Computed values

With r2SCAN+rVV10, we obtain for C15H10N2O2S [No. 9] a shortest H–N bond length of 1.02 angstrom, a shortest C–H bond length of 1.08 angstrom, a shortest C–O bond length of 1.21 angstrom, a shortest C–N bond length of 1.30 angstrom, a first-neighbor distance r(C–C) of 1.38 angstrom and a shortest C–S bond length of 1.75 angstrom.
With r²SCAN, we obtain for Ir3Rh3Fe2 [No. 47] a shortest Fe–Ir bond length of 2.67 angstrom, a first-neighbor distance r(Rh–Rh) of 2.67 angstrom and a first-neighbor distance r(Ir–Ir) of 2.68 angstrom.
Calculations on HfRhBa2O6 [No. 225] with r²SCAN yield a shortest Rh–O bond length of 2.01 angstrom, a shortest Hf–O bond length of 2.07 angstrom and a shortest Ba–O bond length of 2.89 angstrom.
Calculations on Pr4N2Se3 [No. 15] with r²SCAN yield a shortest Pr–N bond length of 2.34 angstrom and a shortest Pr–Se bond length of 3.04 angstrom.